Computed values

We ran DFT-PBEsol on atomic zirconium adsorbed on the Zr-terminated (10-10) surface of Zr4Al3 in the P6/mmm structure (without reconstruction, thermodynamically most stable termination) (remark: the same calculation in r2SCAN missed its lab check on pure metals' adatoms; its lowest form is Zr on Al's site plus Al adatom) and found that its migration barrier (along [001]) is 1.42 eV, its activation energy of diffusion, formation plus migration (along [001], stoichiometric crystal at 300 °C) is 2.19 eV, its migration barrier counted from the lowest metastable state on its path (along [001]) is 1.29 eV, its migration barrier (across [001]) is 1.62 eV, its activation energy of diffusion, formation plus migration (across [001], stoichiometric crystal at 300 °C) is 2.39 eV and its migration barrier counted from the lowest metastable state on its path (across [001]) is 1.49 eV.
We ran DD-RSH-CAM on W on Ti's site in tetragonal BaTiO3 (P4mm) (remark: the perfect host is probably unstable at 0 K; spin-orbit coupling matters here, and is left out; less sure for a partly filled d or f shell) and found that its transition level above valence band (+2/+1) is 3.24 eV, its transition level below conduction band (+2/+1) is 1.12 eV, its transition level above valence band (+1/0) is 3.88 eV and its transition level below conduction band (+1/0) is 0.47 eV.
When an O atom (bonded to H and C, and to Ru of the surface; donating an H bond to O) of intact adsorbed EtOH on Ru(0001)-(2×2) with 0.25 ML of O in hcp sites (adsorbed at a surface density of 0.99 × 10¹⁴ per cm²) is calculated with RPBE ΔSCF on r2SCAN+rVV10 geometries (remark: not checked against measurements), the core-level O 1s binding-energy shift (relative to O bonded to H and C in gaseous EtOH, after adding the adsorbate-free surface's work function) is -0.64 eV.
We ran rev-vdW-DF2 on an ordered monolayer of the sulfonic acid C6H6O3S (R-SO3H → RSO3* + ½ H2, R = phenyl) on bare W(110) surface (remark: not checked against measurements; a small difference, which magnifies errors) and found that its reaction energy per added molecule (on going from 3.54 to 4.04 per nm², negative if favourable) is -3.8 eV and its reaction energy per added molecule (on going from 4.04 to 4.72 per nm², negative if favourable) is -3.2 eV.
We ran optB88-vdW//rev-vdW-DF2 on the dissociation step *CHC → *CH + *C on the (100) facet of CoSi terminated by both Co and Si (remark: the same calculation in rev-vdW-DF2 missed its lab check) and found that its activation barrier from the adsorbed reactant is 1.55 eV.
When Sb incorporated on the Si sublattice in Si2ON2 (Cmc21, No. 36) is calculated with DD-RSH-CAM, the distance from the Sb atom to its nearest neighbour, N (charge -3) is 2.11 Å, the displacement of the Sb atom from the lattice site (charge -3) is 0.78 Å, the distance from the Sb atom to its nearest neighbour, N (charge -4) is 2.29 Å, the displacement of the Sb atom from the lattice site (charge -4) is 1.42 Å, the distance from the Sb atom to its nearest neighbour, O (charge -5) is 2.13 Å and the displacement of the Sb atom from the lattice site (charge -5) is 1.83 Å.
When the anatase modification of TiO2 ((001) film clamped to the lattice of CaRuO3, space group I41/amd, the ideal anatase cell's axes a ≤ b) is calculated with DFT-PBEsol (remark: not checked against measurements), the lattice constant a is 3.808 Å, the lattice constant b is 3.808 Å, the lattice constant c is 9.410 Å and the volume per formula unit is 34.12 Å³.
We ran optB88-vdW//rev-vdW-DF2 on SiO/Al3Sc(111) with mixed Al/Sc termination (remark: the same calculation in rev-vdW-DF2 missed its lab check) and found that its adsorption energy (negative if bound) is -2.60 eV and its formation energy (against H2O(g), SiH4(g) and H2(g)) is -1.37 eV.
When the aqueous conversion of [Ga(C6H5N3)(OH)(H2O)4]²⁺ (octahedral, singlet, ligand bound by 1 ring N, protonated at ring N) to [Ga(C6H5N3)(OH)(H2O)3]²⁺ (trigonal bipyramidal, singlet, ligand bound by 1 ring N, protonated at ring N) (balanced by liquid water; ligand, in any protonation state: benzotriazole) is calculated with ωB97M-V/SMD//B3LYP-D4 with no outer waters (remark: not checked against measurements), the standard Gibbs energy change at 25 °C is 18.8 kJ/mol.
When a Nb interstitial defect in diamond cubic Si (Fd-3m, No. 227) (charge +2, spin 3/2, about Td symmetry, nucleus: Si with 4 Si at 2.35 to 2.36 Å, 6.1 Å from the atom with the most spin, mean of 24 alike) is calculated with DFT-HSE06 (remark: sensitive to the k-mesh; the isotropic part lacks core polarization), the principal ²⁹Si hyperfine value (smallest in size) is -1.16 MHz, the principal ²⁹Si hyperfine value (middle in size) is -1.26 MHz and the principal ²⁹Si hyperfine value (largest in size) is -2.03 MHz.
When the reaction Mo(cht)(CO)3 → Mo(cht)(CO)2* + CO (Mo(cht)(CO)3 = tricarbonyl(cycloheptatriene)molybdenum) on O-terminated TiN(111) with 1 ML O on the sites of the next N layer and H on 1/3 of the O atoms (0.93 nm² of surface per supercell) is calculated with r2SCAN+rVV10 (remark: not checked against measurements), the reaction energy (from the separated reactants to the adsorbed products) is 0.30 eV, the reaction energy (from the separated reactants to the separated products) is 0.62 eV and the desorption energy of the gaseous product is 0.32 eV.
When gas-phase negative ion formation via e⁻ + WCl4(NH2) → WCl3(NH2)⁻ + Cl is calculated with B2GP-PLYP-D3(BJ)//ωB97X-D3(BJ) (remark: not checked against measurements), the thermochemical threshold energy at 0 K is 1.62 eV.
When the reaction SiH3N(C(CH3)(NCH(CH3)2))(CH(CH3)2)* → SiH2N(C(CH3)(NCH(CH3)2))(CH(CH3)2)* + H* on Si-terminated NiSi2(111) is calculated with harmonic transition-state theory on optB88-vdW//rev-vdW-DF2 (remark: the same calculation in rev-vdW-DF2 missed its lab check on barriers), the log10 of the forward rate constant in s⁻¹ (200 °C) is 2.2, the log10 of the forward rate constant in s⁻¹ (300 °C) is 3.6, the log10 of the forward rate constant in s⁻¹ (400 °C) is 4.6, the log10 of the backward rate constant in s⁻¹ (300 °C, per site at unit coverages) is -3.5 and the log10 of the reaction probability per collision from the gas (300 °C) is -7.5.
We ran HSE06-D3//r2SCAN+rVV10 on acetylacetone (enol) adsorbed on bare monoclinic HfO2(001) (coverage 0.95 per nm², reacted: split into C5H7O2 (on Hf) and H (on O), 1 O-H bond opened) (remark: the surface is metastable, as it has a lower form; other products may be lower) and found that its reactive adsorption energy from the gas (negative if exothermic) is -4.17 eV.
When an O atom (bonded to 1 In and 2 Ga at 1.90 to 2.17 Å) in a-InGaZnO4 (cooling rate 270 K/ps) (undefected host, quenched structure no. 5) is calculated with DFT-r2SCAN (remark: such values missed their lab check; a learned potential made the glass), the quadrupole coupling C_Q of ¹⁷O is 3.56 MHz and the field-gradient asymmetry η is 0.69.
When ZrO2 in the monoclinic P21/c phase with cation-site fractions of 6.25% Al and 6.25% Y and a compensating O-site vacancy fraction of 3.12% (fully relaxed, single Zr28Al2Y2O62 SQS) is calculated with r2SCAN+rVV10, the effective coordination number of O is 3.3 and the mean bond length of O is 2.121 Å.